DFT results

Compound	Case	Theory	Remark	Removal energy (at the easiest site found, with any ligands taken from the surface) [eV]
Cu(100) + 1.0 H/nm² (adsorbed on the bare surface)	removal of one surface atom as Cu(g), 1.01 nm² cell	r2SCAN+rVV10	not checked against measurements; an upper bound	4.65
Mo(110) + 3.6 S/nm² (adsorbed on the bare surface)	removal of one surface atom as Mo(g), 0.84 nm² cell	rev-vdW-DF2//r2SCAN+rVV10	not checked against measurements; an upper bound	7.93
initially bare TiN(100), after adsorbing 11.2 Br per nm²	removal of one surface atom as TiBr4(g), 0.71 nm² cell	r2SCAN+rVV10	not checked against measurements; a rebuilt layer, which a real surface needn't reach; an upper bound	0.49
initially clean Si(100)-p(2×2) with buckled dimers after adsorption of 13.5 H atoms per nm²	removal of one surface atom as SiH2(g), 1.18 nm² cell	rev-vdW-DF2//r2SCAN+rVV10	not checked against measurements; a rebuilt layer, which a real surface needn't reach; an upper bound	2.62
initially bare a-InGaZnO₄ with 1.7 HCl adsorbed per nm²	removal of one surface atom as ZnCl2(g), 1.16 nm² cell	HSE06//r2SCAN+rVV10	not checked against measurements; a rebuilt layer, which a real surface needn't reach; an upper bound; one patch of a glass that a learned potential made	2.82
initially bare Ru(0001), after adsorbing 4.0 Cl per nm²	removal of one surface atom as Ru(g), 0.76 nm² cell	rev-vdW-DF2//r2SCAN+rVV10	not checked against measurements; an upper bound	8.62
initially bare Si0.5Ge0.5(100), with buckled dimers (p(2×2)), after adsorbing 13.1 Br per nm²	removal of one surface atom as GeBr3(g), 1.23 nm² cell	RPBE//r2SCAN+rVV10	not checked against measurements; a rebuilt layer, which a real surface needn't reach; an upper bound; one random arrangement of the alloy	0.25
HBr/m-ZrO₂(1̄11) at a coverage of 5.3 HBr per nm², starting from the clean surface	removal of one surface atom as H2O(g), 1.33 nm² cell	rev-vdW-DF2//r2SCAN+rVV10	not checked against measurements; a rebuilt layer, which a real surface needn't reach; an upper bound	1.25
initially bare Al(111), after adsorbing 10.9 O per nm²	removal of one surface atom as Al(g), 0.83 nm² cell	r2SCAN+rVV10	not checked against measurements; an upper bound	5.65
F-substituted bixbyite In₂O₃(111) (initially bare, 6.8 O nm⁻² replaced, 2 F for each)	removal of one surface atom as InF3(g), 1.78 nm² cell	r2SCAN+rVV10	not checked against measurements; a rebuilt layer, which a real surface needn't reach; an upper bound	5.81
dimer-reconstructed clean (100) surface of germanium, p(2×2) with buckled dimers	removal of one surface atom as Ge(g), 1.28 nm² cell	rev-vdW-DF2//r2SCAN+rVV10	not checked against measurements; an upper bound	4.58
initially adsorbate-free monoclinic HfO₂(001) (restructured, HF uptake of 5.7 molecules nm⁻²)	removal of one surface atom as H2O(g), 1.05 nm² cell	RPBE//r2SCAN+rVV10	not checked against measurements; a rebuilt layer, which a real surface needn't reach; an upper bound	0.84
4H-SiC(0001), with one OH on each top Si atom, after replacing 3.1 OH per nm² by F	removal of one surface atom as SiF(g), 0.98 nm² cell	HSE06//r2SCAN+rVV10	not checked against measurements; an upper bound; on the hexagonally stacked one of this polytype's two terraces; the starting surface has a lower form	9.53
Rh(100) + 20.9 O/nm² (adsorbed on the bare surface)	removal of one surface atom as RhO2(g), 1.15 nm² cell	rev-vdW-DF2//r2SCAN+rVV10	not checked against measurements; a rebuilt layer, which a real surface needn't reach; an upper bound; its electronic state is in doubt; r2SCAN+rVV10's magnetism here may be an artefact; this coverage is unstable against its neighbours, or a lower structure was missed	5.90
monolayer MoS2, after replacing 5.7 S per nm² by F	removal of one surface atom as MoF6(g), 1.40 nm² cell	RPBE//r2SCAN+rVV10	not checked against measurements; a rebuilt layer, which a real surface needn't reach; an upper bound; its electronic state is in doubt	9.56
initially bare GaN(101̄0), after replacing 4.1 N per nm² by 3 Cl each	removal of one surface atom as GaCl3(g), 0.99 nm² cell	r2SCAN+rVV10	not checked against measurements; a rebuilt layer, which a real surface needn't reach; an upper bound	2.00
AlN(10-10), with one OH on each top Al and one H on each top N, after adsorbing 6.5 HCl per nm²	removal of one surface atom as AlCl3(g), 0.93 nm² cell	r2SCAN+rVV10	not checked against measurements; a rebuilt layer, which a real surface needn't reach; an upper bound; the starting surface has a lower form	5.33
clean (110) surface of InP following HBr adsorption to a coverage of 2.0 molecules/nm²	removal of one surface atom as InBr3(g), 1.47 nm² cell	rev-vdW-DF2//r2SCAN+rVV10	not checked against measurements; an upper bound	3.40